Crystal & Space group & Case & Functional & Remark & Result \\
\hline
Al3Sc & Pm-3m & dissolved Fe, rich limits set by the pure elements or spontaneous vacancies, ignoring other compounds & optB86b-vdW on r2SCAN geometries & the same calculation in r2SCAN missed its lab check & equilibrium activation energy Q for diffusion via Al vacancies in the Al-rich limit, measured from its lowest-energy site 3.04 eV; equilibrium activation energy for diffusion by the Al vacancy mechanism, relative to its most stable site (Sc-rich limit) 2.40 eV \\
titanium trialuminide & #139 & Zn in solid solution, rich limits set by the pure elements or spontaneous vacancies, ignoring other compounds & RPBE on r2SCAN geometries & the same calculation in r2SCAN missed its lab check; this route is in doubt & equilibrium activation energy for diffusion by the Al vacancy mechanism, relative to its most stable site (Ti-rich limit) 2.57 eV; equilibrium activation energy Q for diffusion via Al vacancies in the Al-rich limit, measured from its lowest-energy site 3.08 eV \\
CuAl2 & I4/mcm & dissolved Zn, rich limits set by the pure elements or spontaneous vacancies, ignoring other compounds & r2SCAN meta-GGA & this method missed its lab check & equilibrium activation energy for diffusion by the Al vacancy mechanism, relative to its most stable site (Cu-rich limit) 1.63 eV; equilibrium activation energy Q for diffusion via Al vacancies in the Al-rich limit, measured from its lowest-energy site 2.10 eV \\